First-principles data

Al2BAs3 (space group I-4m2), neutral B vacancy, 30-atom cell
functional: HSE06 hybrid DFT
calculated widest gap near the Fermi level: 1.468 eV
calculated gap between filled and empty levels: 0.000 eV

Zr₅AlPb₂ (space group C2/c), Ga replacing Al (GaAl), 1/4 substitution
functional: r2SCAN meta-GGA
lattice constant a: 12.61 Å
lattice constant b: 11.31 Å
lattice constant c: 5.574 Å
mean distance from the doped site to its 10 nearest neighbours: 2.878 Å
change in volume per atom: -0.295 %

La₈AuZn₂ (space group C2/m)
functional: HSE06 hybrid DFT
density of states within about 0.4 eV of the Fermi level: 0.855 states/eV per atom

Hf6CrSnPb (space group P-6)
functional: PET-OMat-S (machine-learned potential)
volume: 21.5 Å³/atom